formula & symmetry & system & functional & remark & result \\
\hline
lutetium lanthanum scandium silicide LuLa$_4$Sc$_3$Si$_4$ & C2/m & uniaxially strained by +0.5% along [001] & PBEsol & - & electronic density of states near the Fermi level (within about 0.4 eV) 1.092 states/eV per atom; E$_{strained}$ − E$_{unstrained}$ 0.194 meV/atom; uniaxial stress (+ tensile, − compressive) 0.568 GPa \\
TiNi4As2 & P42/mnm & - & r²SCAN & - & electronic density of states near the Fermi level (within about 0.4 eV) 0.764 states/eV per atom \\
Co$_4$Ni$_4$Ge$_3$Si$_5$ & Pm & - & PBEsol & - & electronic density of states near the Fermi level (within about 0.4 eV) 0.384 states/eV per atom \\
tungsten molybdenum vanadium sulfide W$_2$MoVS$_8$ & Pmm2 & (010) plane strained biaxially by +1.5% & PBEsol & - & electronic density of states near the Fermi level (within about 0.4 eV) 0.232 states/eV per atom \\
Hf$_2$ZrCN$_2$ & C2/m & ordered Immm structure & r²SCAN & - & electronic density of states near the Fermi level (within about 0.4 eV) 0.258 states/eV per atom \\
CoNiSSe & P$\bar{6}$m2 & - & PBE & - & electronic density of states near the Fermi level (within about 0.4 eV) 0.864 states/eV per atom \\
Ni$_8$GeSi$_7$ & Pm & uniaxially strained by +3.6% along [001] & r²SCAN & - & electronic density of states near the Fermi level (within about 0.4 eV) 0.298 states/eV per atom; uniaxial stress (+ tensile, − compressive) 4.088 GPa \\
Ti3VO8 & Immm & - & PBE & doubtful & electronic density of states near the Fermi level (within about 0.4 eV) 0.280 states/eV per atom; spin polarisation near the Fermi level 90.41 % \\